AuHg2InS4 in Pmn21 by DFT-HSE06 → calculated Eg (direct) 1.757 eV
AsHInNa in P63mc, hexagonal by DFT-HSE06 → average volume per atom 22 Å3/atom
B35 FeGe, -1.5% uniaxial strain along [0001] by DFT-PBEsol → total magnetic moment per atom 0.6 μB/atom [observed: unstrained FeGe (B20, P213): saturation moment per atom 0.5 μB (bulk, field-saturated helimagnet)]
PbSeSnTe in P4mm, tetragonal, -1.5% uniaxial strain along [001] by DFT-PBEsol → longitudinal stress in uniaxial tension (+) or compression (−) -1.554 GPa
Mg2LaNbO6 in C2/m by MACE-MPA-0 (machine-learned potential) → lowest Γ-point phonon frequency excluding acoustic modes (imaginary reported as negative) -136.1 cm^-1
Cu7Nb in Fm-3m, cubic by PET-OMat-S (machine-learned potential) → average volume per atom 13 Å3/atom
Al4Te2SeS in R3m by HSE06+D3(BJ) (remark: without LO-TO splitting) → ω_max(Γ) 470 cm^-1
cubic GeMg2 by DFT-HSE06 → lattice parameter a 6.374 angstrom, calculated density 3.109 g/cm³, mean nearest-neighbour (NN) spacing 2.760 angstrom, smallest first-neighbour distance of magnesium 2.760 angstrom, first-shell Mg bond distance (max.) 2.760 angstrom [observed: a = 6.38 Å (antifluorite, 298 K), density 3.08 g/cm³ (antifluorite)]